Computed values

Crystal  System  Theory  Average Fe–O(carboxyl) bond length [angstrom]  Average Fe–OH₂ bond length [angstrom]  Number of hydrogen bonds donated to outer-sphere water molecules  Number of solute–outer water hydrogen bonds with the solute as acceptor
Fe(C4H2O4)(H2O)4⁺ (aq)  octahedral, sextet, ligand bound by 2 carboxyl O; ligand, in any protonation state: maleate  B3LYP-D4/C-PCM with 12 explicit outer waters  1.940  2.080  7  4